Computed values

| crystal | symmetry | case | theory | result |
|---|---|---|---|---|
| Co3N | P6322 | dilute Bi solute | r²SCAN | heat of solution of Bi 3.93 eV; heat of solution of Bi at saturation 3.93 eV; change of volume by one atom of Bi 14.6 Å³ |
| Hf3Si2 | P4/mbm, #127 | dilute Bi impurity | r²SCAN | heat of solution of Bi 1.21 eV; heat of solution of Bi at saturation 1.21 eV; change of volume by one atom of Bi 13.7 Å³; binding energy of Bi with a vacancy 1.08 eV |
| Ta3B2 | P4/mbm, #127 | dilute Bi impurity | r²SCAN | heat of solution of Bi 4.73 eV; heat of solution of Bi at saturation 4.73 eV; change of volume by one atom of Bi 5.6 Å³ |
| Ta2SiC | P63/mmc, #194 | dilute Bi impurity | r²SCAN | heat of solution of Bi 2.48 eV; heat of solution of Bi at saturation 2.48 eV; change of volume by one atom of Bi 10.3 Å³ |
| MoHf2C3 | P-3m1, #164 | dilute Bi impurity | r²SCAN | heat of solution of Bi 5.77 eV; heat of solution of Bi at saturation 5.77 eV; change of volume by one atom of Bi 7.8 Å³ |
| C40 TiSi2 | P6222 | dilute Bi solute | r²SCAN | heat of solution of Bi 2.19 eV; heat of solution of Bi at saturation 2.19 eV; change of volume by one atom of Bi 14.2 Å³ |
| Zr4C3 | C2/m, #12 | dilute Bi impurity | r²SCAN | heat of solution of Bi 3.20 eV; heat of solution of Bi at saturation 4.21 eV; change of volume by one atom of Bi 27.6 Å³ |
| FeGe2 | I4/mcm, #140 | dilute Bi impurity | r²SCAN | heat of solution of Bi 1.45 eV; heat of solution of Bi at saturation 1.45 eV; change of volume by one atom of Bi 14.2 Å³ |
| Mo3Si4 | I4/mmm, #139 | dilute Bi impurity | r²SCAN | heat of solution of Bi 3.18 eV; heat of solution of Bi at saturation 3.18 eV; change of volume by one atom of Bi 12.9 Å³ |
| Ir3Co | I4/mmm, #139 | dilute Bi impurity | r²SCAN | heat of solution of Bi 2.55 eV; heat of solution of Bi at saturation 2.63 eV; change of volume by one atom of Bi 7.2 Å³ |
| ZrHf3N2 | C2/m, #12 | dilute Bi impurity | GGA-PBEsol | heat of solution of Bi 2.12 eV; heat of solution of Bi at saturation 2.97 eV; change of volume by one atom of Bi 6.5 Å³ |
| Cr3Si-type Nb3Si | - | dilute Bi impurity | r²SCAN | heat of solution of Bi -0.36 eV; heat of solution of Bi at saturation -0.17 eV; change of volume by one atom of Bi 11.6 Å³ |